Relaxed structures from a DFT study of F on O's site next to a vacancy of O in HfSiO4 (I41/amd)

They can include metastable forms, forms that only their symmetry keeps from distorting, and reference structures, such as a clean host or a free molecule. Many lattices were held, and may come from another functional. Learned potentials proposed many of the starting structures, and made any amorphous part.

A supercell with the defect (1 F, 30 Hf, 118 O and 30 Si atoms, charge -2, net moment 1 μB), relaxed in HSE06:
179
Lattice="9.8718 3.2906 8.9562 3.2906 -9.8718 -8.9562 -3.2906 9.8718 -8.9562" pbc="T T T"
O -0.02 0.43 -16.756
Si -0.007 1.641 -15.661
O 1.23 -1.653 -15.266
O 1.237 1.618 -14.613
Hf 3.286 1.648 -14.176
O 3.303 -0.432 -13.764
O 0.028 3.709 -13.099
Si 3.308 -1.646 -12.682
Hf -0.017 1.615 -12.691
O 2.073 -4.934 -12.27
O 2.088 1.647 -12.285
O 4.512 1.649 -12.269
O 2.092 -1.663 -11.603
O 4.52 -1.646 -11.602
Si 3.293 -4.941 -11.194
Si 3.291 1.649 -11.195
Hf -0.06 4.912 -11.209
O 6.605 0.434 -10.801
O 0 2.837 -10.785
O 6.584 2.864 -10.77
O 0.094 0.397 -10.748
O 3.296 -6.157 -10.115
O 3.296 -3.729 -10.112
O 3.284 0.433 -10.117
O 3.296 2.864 -10.114
Hf 3.28 -8.234 -9.693
Hf 3.31 -1.647 -9.71
Si 0.019 1.63 -9.701
Si 6.588 1.635 -9.7
Hf 3.282 4.948 -9.7
O 1.228 -1.669 -9.286
O 5.377 -1.641 -9.287
O -1.219 4.945 -9.298
O 1.21 4.931 -9.287
O 5.365 4.994 -9.29
O 5.355 -4.921 -8.604
O 5.359 1.606 -8.644
O 7.811 1.61 -8.638
O 1.226 1.67 -8.611
O -1.214 8.232 -8.626
Hf 3.28 -4.938 -8.202
Si 6.59 -1.627 -8.206
Hf 3.304 1.652 -8.209
Si -0.007 4.943 -8.216
Si 6.575 4.949 -8.184
O 3.296 -7.016 -7.792
O 3.303 -2.858 -7.802
O 3.294 -0.431 -7.803
O 3.305 3.732 -7.798
O 3.28 6.159 -7.796
O 6.576 3.65 -7.265
O 6.591 -2.849 -7.13
O 6.583 -0.422 -7.116
O -0.02 3.73 -7.132
O -0.006 6.156 -7.134
O 6.579 6.158 -7.078
Hf 6.578 -4.926 -6.715
Si 3.298 -1.644 -6.724
Hf -0.006 1.664 -6.729
Hf 6.586 1.705 -6.697
Si 3.294 4.946 -6.707
Hf 0.009 8.229 -6.719
O 2.083 -4.908 -6.305
O 4.502 -4.937 -6.294
O 2.067 1.638 -6.307
O 4.489 1.638 -6.312
O 8.678 1.634 -6.31
O 2.08 8.229 -6.302
O 4.498 8.258 -6.307
O 2.051 4.919 -5.657
O 4.505 -1.652 -5.636
O 2.079 -1.639 -5.648
O 8.664 -1.642 -5.638
O 4.474 4.967 -5.605
O 8.685 4.958 -5.604
Si 3.283 -4.945 -5.215
Hf 6.587 -1.618 -5.228
Si 3.281 1.634 -5.227
Si 9.888 1.632 -5.229
Hf 0.001 4.944 -5.222
Si 3.297 8.222 -5.218
Hf 6.58 5.203 -5.033
O 6.583 2.867 -4.866
O 6.581 -6.143 -4.81
O 6.575 -3.713 -4.811
O 6.581 0.437 -4.792
O -0.004 0.456 -4.82
O -0.007 2.871 -4.809
O 0.007 7.016 -4.814
O 3.276 -3.727 -4.139
O 9.869 -3.723 -4.145
O 3.291 0.418 -4.149
O 9.877 0.42 -4.145
O 3.241 2.835 -4.139
O 9.925 2.833 -4.14
O 3.262 7.005 -4.143
O 3.305 9.44 -4.143
Si 6.583 1.698 -3.752
Si 6.568 -4.927 -3.728
Hf 3.291 -1.655 -3.733
Hf 9.87 -1.648 -3.732
Si -0.006 1.66 -3.726
Hf 3.306 4.911 -3.735
Si 6.582 7.334 -3.704
O 1.213 -1.63 -3.344
O 5.364 -1.641 -3.319
O 7.794 -1.64 -3.32
O 1.205 4.933 -3.327
O 5.266 4.628 -3.216
O 7.895 4.628 -3.215
O 7.789 -4.93 -2.65
O 5.369 1.662 -2.655
O 7.796 1.662 -2.655
O 5.386 8.077 -2.667
O 7.779 8.074 -2.669
O 5.358 -4.933 -2.647
O 1.204 1.632 -2.646
Si 6.58 4.992 -2.303
Hf 9.862 -4.926 -2.223
Si 6.579 -1.628 -2.239
Hf 3.292 1.646 -2.24
Hf 9.876 1.643 -2.24
Hf 3.356 8.209 -2.25
O 3.273 -2.864 -1.832
O 9.869 -2.849 -1.839
O 3.292 -0.437 -1.832
O 9.87 -0.432 -1.818
O 3.198 3.689 -1.789
O 3.289 6.13 -1.825
O 6.572 -2.848 -1.163
O 6.581 -0.416 -1.16
O 6.594 10.295 -1.185
O 6.58 3.759 -1.129
O 6.579 6.123 -1.1
Si 3.288 -1.651 -0.751
Hf 6.582 1.702 -0.767
Hf 6.582 8.211 -0.82
Si 9.871 -1.649 -0.734
Si 3.27 4.922 -0.741
O 11.078 -4.881 -0.333
O 2.068 1.616 -0.323
O 4.499 1.651 -0.339
O 8.664 1.652 -0.337
O 4.512 8.245 -0.335
O 8.65 -1.664 0.331
O 11.093 -1.666 0.331
O 4.503 -1.649 0.33
O 4.482 4.924 0.344
O 8.678 4.923 0.341
Hf 6.591 -1.631 0.742
Si 3.289 1.644 0.747
Si 9.879 1.636 0.741
Hf 6.577 4.935 0.717
Hf 6.575 11.504 0.739
O 6.575 0.438 1.153
O 6.575 2.861 1.163
O 6.583 7.008 1.163
O 6.591 9.446 1.154
O 3.31 0.429 1.828
O 9.868 0.439 1.833
O 3.287 2.858 1.828
O 9.883 2.867 1.816
Si 6.577 1.645 2.235
Si 6.584 8.228 2.226
Hf 9.87 -1.668 2.316
O 5.36 4.933 2.657
O 7.798 4.931 2.656
O 5.369 1.642 3.325
O 7.795 1.658 3.312
O 7.795 8.231 3.319
Hf 9.873 1.705 3.703
Si 6.578 4.933 3.729
F 9.874 -0.315 4.086
O 6.578 3.722 4.817
Hf 6.586 1.642 5.227
O 8.663 1.658 5.613
O 8.649 4.939 6.305
Si 9.874 1.635 6.697
O 9.865 2.85 7.785
